{"formula": "NH4Zn4(NH3)(PO4)3", "sg": "P-1", "xc": "DFT-r2SCAN", "second-order elastic constant C11 [GPa]": 78.1, "second-order elastic constant C12 [GPa]": 22.8, "second-order elastic constant C13 [GPa]": 23.3, "second-order elastic constant C22 [GPa]": 49.9, "second-order elastic constant C23 [GPa]": 20.4, "second-order elastic constant C33 [GPa]": 66.1}
{"formula": "triclinic C5H8NO8PSr2", "sg": "P-1, #2", "xc": "r2SCAN+rVV10", "second-order elastic constant C24 [GPa]": 13.9, "second-order elastic constant C25 [GPa]": 1.9, "second-order elastic constant C26 [GPa]": 11.7, "second-order elastic constant C34 [GPa]": 15.3, "second-order elastic constant C35 [GPa]": -1.4, "second-order elastic constant C36 [GPa]": 0.9}
{"formula": "Ca8N4Se", "sg": "F-43m", "xc": "DFT-r2SCAN", "second-order elastic constant C11 [GPa]": 59.6, "second-order elastic constant C12 [GPa]": 49.5, "second-order elastic constant C44 [GPa]": 23.1}
{"formula": "monoclinic C7H15NaO7Te", "sg": "P21, #4", "xc": "r2SCAN+rVV10", "second-order elastic constant C46 [GPa]": 3.5}